First-principles data

According to r²SCAN, trigonal IrLaLi2H8 (P-3, #147) has a hydrogenic donor binding energy of 40.38 meV, an effective Bohr radius of a hydrogenic donor of 9.9 Å and a static dielectric constant for point-charge screening of 18.1.
According to r²SCAN, NaLuO2 (P63/mmc) has a hydrogenic donor binding energy of 43.96 meV, an effective Bohr radius of a hydrogenic donor of 12.2 Å and a static dielectric constant for point-charge screening of 13.3.